1. body-centered cubic magnesium: GGA-PBEsol density 1.803 g/cm³, mean nearest-neighbour distance 3.075 angstrom, cell length a 3.551 angstrom, mean distance d_avg of the 8 nearest atoms from the Mg site 3.075 angstrom [expt.: Mg (phase not stated): density 1.74 g/cm³ (hexagonal)]
2. ordered GaTe0.5Se0.5 (P-3m1, trigonal): r2SCAN+D3(BJ) density 5.240 g/cm³, mean nearest-neighbour distance 2.495 angstrom, cell length a 3.917 angstrom, c 16.50 angstrom, mean distance d_avg of the 4 nearest atoms from the Ga site 2.530 angstrom
3. molybdenum disulfide (R-3m, rhombohedral): r2SCAN+D3(BJ) density 4.993 g/cm³, mean nearest-neighbour distance 2.415 angstrom, cell length a 3.192 angstrom, c 18.11 angstrom, mean distance d_avg of the 6 nearest atoms from the Mo site 2.415 angstrom [expt.: MoS2 (hexagonal, P63/mmc): density 5060 kg/m³ (298 K)]
4. zirconium oxide (Zr3O) (P-31c, trigonal): r²SCAN density 6.671 g/cm³, mean nearest-neighbour distance 2.298 angstrom, cell length a 5.675 angstrom, c 10.34 angstrom, mean distance d_avg of the 2 nearest atoms from the Zr site 2.299 angstrom
5. Fe4Mn8In3Ga (Pm-3m): GGA-PBEsol density 8.401 g/cm³, mean nearest-neighbour distance 2.543 angstrom, cell length a 5.971 angstrom, mean distance d_avg of the 14 nearest atoms from the Mn site 2.757 angstrom
6. intermetallic Zr5Rh4Co (P4/mmm, tetragonal): GGA-PBEsol density 9.123 g/cm³, mean nearest-neighbour distance 2.789 angstrom, cell length a 3.233 angstrom, c 16.14 angstrom, average first-shell bond length around the Zr site 2.946 angstrom
7. AsSbSeTe2 (C2, monoclinic): GGA-PBEsol density 6.248 g/cm³, mean nearest-neighbour distance 2.619 angstrom, cell length a 10.28 angstrom, b-axis lattice constant 7.920 angstrom, c 7.186 angstrom, cell angle beta (conventional cell) 105.4 degrees
8. magnesium lead sulfide (MgPbS2) (Pmc2_1, orthorhombic): HSE density 4.358 g/cm³, mean nearest-neighbour distance 2.511 angstrom, cell length a 4.106 angstrom, b-axis lattice constant 8.901 angstrom, c 6.165 angstrom, mean distance d_avg of the 4 nearest atoms from the Pb site 2.916 angstrom